Computed values

MoAs2 [C2/m], +3% uniaxial strain along [001] / MACE-MPA-0 (machine-learned potential) (remark: without LO-TO splitting) / highest-frequency Γ mode without LO–TO splitting: 250 cm⁻¹